First-principles data

1. MgCd3Te3Se (R3m): HSE06 atomic volume 33.1 Å3/atom
2. (110) tetragonal CaMg4La5 surface (#123), film thickness 5.6 Å: HSE06 calculated electronic band gap 0.00 eV
3. (110) fluorite-type RaF2 surface, film thickness 4.5 Å: HSEsol electron affinity (EA) 0.87 eV
4. rhombohedral V2CAs2 (#166), sheet, 2-layer-thick film: mBEEF average DOS within approximately ±0.2 eV of the Fermi level 0.637 states/eV per atom
5. TiNb2Ge2 (P4/mbm): PBEsol average DOS within approximately ±0.4 eV of the Fermi level 0.419 states/eV per atom
6. tetragonal TiTaRuAl5 (#123), V_Ru^{0} center, 32-atom supercell: mBEEF average DOS within approximately ±0.4 eV of the Fermi level 0.563 states/eV per atom
7. monoclinic Cr2Pd3Pt5 (#6): r2SCAN+SOC (remark: not the ground state) average DOS within approximately ±0.4 eV of the Fermi level 1.131 states/eV per atom, largest single-site spin moment (m_max) 3.350 Bohr magnetons, maximum absolute m_orb over all atomic sites 0.101 Bohr magnetons
8. tetragonal ordered Mg0.25Cd0.5Zn0.25Te (#111): PBEsol E_f -0.48 eV/atom